First-principles data

NaLi₂AlAs₂ (space group I-42d, no. 122)
functional: r²SCAN+rVV10
E_form: -0.72 eV/atom

LaPdPb (space group P-62m, no. 189)
functional: DFT-r2SCAN
magnetization M: 0.00 μ_B/atom

Ca2(NO3)(OH)3 (space group P-62m)
functional: DFT-HSE06
computed band-gap energy: 4.72 eV

KSn2H (space group P3m1)
functional: r²SCAN with spin-orbit coupling
valley splitting at the valence band maximum (r2SCAN): 0.000 meV

CoAlO₃ (space group R3c, no. 161)
functional: DFT-r2SCAN
atomic volume: 8.5 Å^3/atom

CsLi₂Sb (space group Fm-3m, no. 225)
functional: DFT-HSE06
electronic part of the relative permittivity (εel): 8.22
lowest zone-centre optical mode frequency: 60 cm-1
frequency of the highest optical mode at the Γ point (LO–TO splitting included): 224 cm-1

CaTiO₃ (space group R-3, no. 148)
functional: DFT-HSE06
computed band-gap energy: 5.43 eV
observed: CaTiO3 (Pnma): band gap 3.6 eV (approximate)

PdGe2Se4 (space group P2/m)
functional: r²SCAN+rVV10
mass per unit volume: 5.44 g/cm^3
energy above the convex hull of competing phases: 22 meV per atom
cohesive energy (E_coh): 3.67 eV/atom

Sr2GaH7 (space group P42/m)
functional: r²SCAN+rVV10
mass per unit volume: 3.23 g/cm^3
energy above the convex hull of competing phases: 62 meV per atom
cohesive energy (E_coh): 2.71 eV/atom

MgGa₂ (space group P6₃/mmc, no. 194)
functional: rev-vdW-DF2
computed band-gap energy: 0.00 eV

SrCuSi (space group P6₃/mmc, no. 194)
functional: DFT-r2SCAN
resistivity ρ at 300 K: 22.3 μΩ cm

KLiBi2O4 (space group C2)
functional: rev-vdW-DF2
E_form: -1.47 eV/atom